rev-vdW-DF2//r2SCAN+rVV10 predicts that MoO2Cl2 adsorbed on a full inhibitor layer of (dimethylamino)trimethylsilane (bound by SiMe3(NMe2) + H* → SiC3H9* + C2H7N; 3.1 per nm²), less one molecule per cell, on hydroxylated monoclinic HfO2(-111), with 2.3 terminal OH and 2.3 bridging OH per nm² (1.31 nm² cell) (remark: not checked against measurements; the reference layer relaxed to a lower form) has a molecular adsorption energy (negative if bound) of -1.57 eV.
rev-vdW-DF2//r2SCAN+rVV10 gives the reaction [C4H9S]* + MoO2Br2 → Br* + [C4H9S]MoO2Br* at a full inhibitor layer of butanethiol (bound by BuSH → C4H9S* + ½ H2; 5.9 per nm²) on clean molybdenum (110) surface (lateral cell area: 1.54 nm²) (remark: not checked against measurements; the top may be a constrained point on the way into the layer) a transition-state energy (relative to the separated reactants) of 1.47 eV.